Computed values

According to HSE06 on r2SCAN+rVV10 geometries, Ba:HfO₂ in the antipolar Pbca phase, 6.25 cation% Ba, with compensating V_O on 3.12% of O sites (in-plane cell vectors of the polar phase's (111) plane scaled by +2% biaxial strain, own orientation of lowest energy, one special quasi-random Hf₃₀Ba₂O₆₂ cell) (remark: not checked against measurements) has an energy of the highest filled state with respect to the polar Pca2_1 film's, with the anions as the alignment reference of -0.17 eV and an anion-aligned conduction band edge, with the polar Pca21 film's conduction band edge as zero of -0.03 eV. According to PBEsol on HSE06 geometries, substitutional Mo on the In site (MoIn) in bixbyite diindium trioxide in Ia3̄, No. 206 (charge +1, spin 1, on the In site with 6 O at a mean 2.19 Å, about C2 symmetry, nucleus: O with 1 Mo at 2.01 Å and 3 In at 2.24 to 2.30 Å, 2.01 Å from the atom with the most spin, mean of 2 alike) has a ¹⁷O isotropic hyperfine coupling constant of -2.73 MHz, an axial component of the ¹⁷O hyperfine tensor, (A∥ − A_iso)/2 of -2.41 MHz and a Voronoi spin population of the atom of 0.042 electrons.